DD-r²SCAN gives Se on Si's site next to interstitial F in diamond cubic Si in Fd-3m (net spin 0 μB at charge +1 and 1 μB at charge 0) (remark: it has rearranged away from the named sites; such values missed their lab check) a vertical emission energy if radiative (electron capture at charge +1) of 0.11 eV, a vertical photoionization energy (electron release from charge 0) of 0.15 eV, a vertical emission energy if radiative (hole capture at charge 0) of 0.99 eV and a vertical photoionization energy (hole release from charge +1) of 1.04 eV.
HSE06 predicts that C replacing O (C_{O}) in hafnium oxide in Pca2_1, no. 29 (on the O site with 4 Hf neighbours at a mean 2.18 Å, net spin 0 μB at charge +4 and 1 μB at charge +3, in a metastable form at charge +4) (remark: it has rearranged away from the named sites; such energies were too low in their lab check) has a vertical emission energy if radiative (electron capture at charge +4) of 2.13 eV, a vertical photoionization energy (electron release from charge +3) of 5.17 eV, a vertical emission energy if radiative (hole capture at charge +3) of 0.92 eV and a vertical photoionization energy (hole release from charge +4) of 3.96 eV.
r2SCAN predicts that a C–vacancy defect pair (C_{Al}–V_{O}) in alpha-alumina (net spin 1 μB at charge -2 and 0 μB at charge -3, in a metastable form at charge -2) (remark: it has rearranged away from the named sites; the same atoms are lower as another defect; one charge is never the lowest (negative U); a lower electronic state was found; such energies were too low in their lab check) has a vertical emission energy if radiative (electron capture at charge -2) of 0.17 eV and a vertical photoionization energy (hole release from charge -2) of 6.98 eV.
HISS predicts that N replacing O (N_{O}) in hexagonal lanthanum oxide (net spin 2 μB at charge +3 and 1 μB at charge +2) (remark: one charge is never the lowest (negative U); the host also self-traps holes; such values missed their lab check) has a vertical emission energy if radiative (hole capture at charge +2) of 0.63 eV and a vertical photoionization energy (hole release from charge +3) of 3.46 eV.
HISS predicts that C on Si's site next to Hf on Si's site in β-Si3N4 in P63/m (net spin 1 μB at charge +1 and 0 μB at charge 0, in a metastable form at charge 0) (remark: such values missed their lab check) has a vertical emission energy if radiative (electron capture at charge +1) of 3.96 eV, a vertical photoionization energy (electron release from charge 0) of 6.09 eV, a vertical emission energy if radiative (hole capture at charge 0) of 0.53 eV and a vertical photoionization energy (hole release from charge +1) of 2.66 eV.
r2SCAN gives a Sc–Sc defect pair (Sc_{Si}–Sc_{Si}) in 4H-silicon carbide (on the quasi-cubic site of Si and the quasi-cubic site of Si, net spin 0 μB at charge 0 and 1 μB at charge -1, in a metastable form at charge -1) (remark: the spin is unsure; may be a broken-symmetry spin state; such energies were too low in their lab check) a vertical emission energy if radiative (electron capture at charge 0) of 2.11 eV, a vertical photoionization energy (electron release from charge -1) of 2.54 eV, a vertical emission energy if radiative (hole capture at charge -1) of 0.07 eV and a vertical photoionization energy (hole release from charge 0) of 0.50 eV.